With vdW-DF2, we obtain for Ti(OMe)4 adsorbed on bare Cu(111) (coverage 1.14 × 10¹⁴ cm⁻², molecular state) (remark: the same calculation in r2SCAN+rVV10 missed its lab check; counts from the monomer, though the vapour can be largely dimers) an adsorption energy (negative if bound) of -0.62 eV.